Simulation summary

rev-vdW-DF2 gives Ru(Me-amd)2(CO)2 adsorbed on Al-terminated RuAl(100) precovered with 2.5 CH3 per nm² (1.61 nm² cell, Me-amd: N,N'-dimethylacetamidinate) a nearest surface Al distance from adsorbate N of 2.02 Å, a nearest surface Al distance from adsorbate O of 1.96 Å, a nearest surface Al distance from adsorbate C of 2.05 Å, a longest ruthenium-nitrogen bond length in the adsorbate of 2.34 Å, a longest carbon-nitrogen bond length in the adsorbate of 1.49 Å and a longest C–C bond in the adsorbed species of 1.51 Å.